Calculated properties

At the r2SCAN+rVV10//rev-vdW-DF2 level, the reaction hfac* → CF3CCHC(CF3)O* + O* on Al/Cu-terminated θ-CuAl2(101) (hfac: hexafluoroacetylacetonate) (remark: the same calculation in rev-vdW-DF2 missed its lab check; the surface itself rearranges; further bonds break past the saddle) shows an activation energy from the adsorbed reactant of 0.51 eV.

According to r2SCAN+rVV10, Co substituting for Mo next to O substituting for S in free-standing single-layer 2H-MoS$_2$ (remark: not checked against measurements) has a pair binding energy (positive means attraction) for neutral defects of 0.25 eV.